First-principles data

According to r2SCAN, neutral W(As) (next to 1 Mo and 3 W) in TaW2MoAs6 (Cm, #8) (cell size N_atoms = 30) has a mean density of states in a window of roughly ±0.4 eV centred on EF of 0.410 states/eV per atom.

At the HISS level, Cr3Si-type Nb3Rh shows a mean density of states in a window of roughly ±0.4 eV centred on EF of 0.464 states/eV per atom.

At the LDA level, neutral V(Ga) (next to 4 Sb) in Ga3PSb2 (P3m1, #156) (cell size N_atoms = 24) shows a mean density of states in a window of roughly ±0.4 eV centred on EF of 0.319 states/eV per atom.

According to GAM, Sn substituting for In in MgZr2In (P4/mmm) (1 in 8) has a mean density of states in a window of roughly ±0.4 eV centred on EF of 0.897 states/eV per atom.

At the SCAN level, Ta3W13 (Amm2, #38) shows a mean density of states in a window of roughly ±0.4 eV centred on EF of 0.375 states/eV per atom.

According to rVV10, neutral V(Se) (site 1 of 3) in ordered NbS0.5Se1.5 (P-6m2, #187) (cell size N_atoms = 36) has a mean density of states in a window of roughly ±0.4 eV centred on EF of 0.742 states/eV per atom.

According to HSE06, a neutral Zr interstitial in Zr2Pt3PdSi4 (P-4m2) (40-atom cell) has a mean density of states in a window of roughly ±0.4 eV centred on EF of 0.320 states/eV per atom.

According to WC, TiNbTa8Mo2 (P-1, #2) has a mean density of states in a window of roughly ±0.4 eV centred on EF of 1.126 states/eV per atom.

At the N12 level, ordered Mg0.5Cd1.5Pt3Si (R3m, #160) (remark: doubtful: the average over energy may be far from the value at the Fermi level itself, and can even change the other way) shows a mean density of states in a window of roughly ±0.4 eV centred on EF of 0.271 states/eV per atom.

According to BEEF-vdW, Y2CoAl (P4/mmm, #123) has a mean density of states in a window of roughly ±0.4 eV centred on EF of 0.584 states/eV per atom, a spin polarization near EF of 8.89 % and a maximum local spin moment of 1.152 Bohr magnetons.

According to optPBE-vdW, B2 TiRu has a mean density of states in a window of roughly ±0.4 eV centred on EF of 0.319 states/eV per atom.

At the HSE06 level, neutral V(Sc) (13-fold site) in MgSc3Au2 (P4/mmm, #123) (cell size N_atoms = 54) shows a mean density of states in a window of roughly ±0.4 eV centred on EF of 0.539 states/eV per atom.

At the TM level, Ag substituting for Co in TiCoSi (P-62m) (1 in 9) shows a mean density of states in a window of roughly ±0.4 eV centred on EF of 0.699 states/eV per atom.

According to r²SCAN+D3(BJ), Sn(Ge) in Ti4GeN2 (Cmcm, #63) (1 of 6 replaced) has a mean density of states in a window of roughly ±0.4 eV centred on EF of 0.473 states/eV per atom.

At the r2SCAN level, neutral O(i) in Mg6CrMnO8 (P4/mmm, #123) (cell size N_atoms = 32) shows a mean density of states in a window of roughly ±0.4 eV centred on EF of 0.043 states/eV per atom, a spin polarization near EF of 99.99 %, a total spin magnetic moment of the cell of 16 Bohr magnetons and a maximum local spin moment of 4.221 Bohr magnetons.

At the HSE06 level, Ta(Hf) (14-fold site) in Hf6BGe2 (P31m, #157) (1 of 18 replaced) shows a mean density of states in a window of roughly ±0.4 eV centred on EF of 0.336 states/eV per atom.

According to SG4, O(S) in Zr4CuSe4S4 (I-4m2, #119) (1 of 8 replaced) has a mean density of states in a window of roughly ±0.4 eV centred on EF of 0.316 states/eV per atom.

According to HSE06, VNiGa (I4mm) has a mean density of states in a window of roughly ±0.4 eV centred on EF of 0.486 states/eV per atom.

At the HSE06 level, a neutral Pd vacancy in BaPdGe2 (R-3m) (52-atom cell) shows a mean density of states in a window of roughly ±0.4 eV centred on EF of 0.273 states/eV per atom.

According to HSE03, neutral V(Au) in TiAuAl2 (P4/mmm, #123) (cell size N_atoms = 32) has a mean density of states in a window of roughly ±0.4 eV centred on EF of 0.460 states/eV per atom.

According to r²SCAN+rVV10, neutral O(i) in BaOsFeO6 (P312, #149) (cell size N_atoms = 27) has a mean density of states in a window of roughly ±0.4 eV centred on EF of 0.321 states/eV per atom, a spin polarization near EF of -44.17 %, a total spin magnetic moment of the cell of 7.979 Bohr magnetons and a maximum local spin moment of 1.550 Bohr magnetons.

According to HSE06, neutral Ga(Ir) in ZrIrGa2 (Cmcm, #63) (cell size N_atoms = 32) has a mean density of states in a window of roughly ±0.4 eV centred on EF of 0.226 states/eV per atom.

According to PBEsol, neutral V(Al) in iron monoaluminide (Imma, #74) (cell size N_atoms = 36) has a mean density of states in a window of roughly ±0.4 eV centred on EF of 0.835 states/eV per atom, a spin polarization near EF of -29.31 %, a total spin magnetic moment of the cell of 31.81 Bohr magnetons and a maximum local spin moment of 2.146 Bohr magnetons.

At the HSEsol level, neutral V(Ag) (site 6 of 7) in AuAg12Sn3 (Amm2, #38) (cell size N_atoms = 32) shows a mean density of states in a window of roughly ±0.4 eV centred on EF of 0.258 states/eV per atom.

According to r2SCAN, TiMo6Al (Pm-3, #200) has a mean density of states in a window of roughly ±0.4 eV centred on EF of 0.653 states/eV per atom.

According to vdW-DF-C09, T′-phase lanthanum copper oxide has a mean density of states in a window of roughly ±0.4 eV centred on EF of 0.325 states/eV per atom.

At the WC level, KAg2 (P63/mmc) shows a mean density of states in a window of roughly ±0.4 eV centred on EF of 0.300 states/eV per atom.

At the HSE06 level, famatinite Cu3SbS4 (I-42m, #121) shows a mean density of states in a window of roughly ±0.4 eV centred on EF of 0.034 states/eV per atom.

According to PBEsol, Fe4RuSi7 (I4/mmm, #139) (middle dopant–dopant configuration) has a mean density of states in a window of roughly ±0.4 eV centred on EF of 0.661 states/eV per atom, a spin polarization near EF of -2.42 %, a total spin magnetic moment of the cell of 1.359 Bohr magnetons, a maximum local spin moment of 0.233 Bohr magnetons and a pair association energy (negative favors association) of 1.206 eV.

At the r2SCAN level, HfTa2WSi2 (Fmm2, #42) shows a mean density of states in a window of roughly ±0.4 eV centred on EF of 0.563 states/eV per atom, a GH of 119.0 GPa, an isotropic Young's modulus in the Voigt–Reuss–Hill (VRH) scheme of 302.2 GPa, a Poisson's ratio from the Hill-averaged bulk and shear moduli of 0.270, a polycrystalline P-wave velocity of 5.305 km/s and a transverse acoustic velocity vT in polycrystalline form of 2.980 km/s.

According to TM, dhcp iron(I) hydride has a mean density of states in a window of roughly ±0.4 eV centred on EF of 0.530 states/eV per atom, a spin polarization near EF of -51.95 % and a maximum local spin moment of 2.358 Bohr magnetons.

At the r2SCAN level, a neutral Zr vacancy (9-fold site) in ZrRuSi (Cc) (36-atom cell) shows a mean density of states in a window of roughly ±0.4 eV centred on EF of 0.390 states/eV per atom.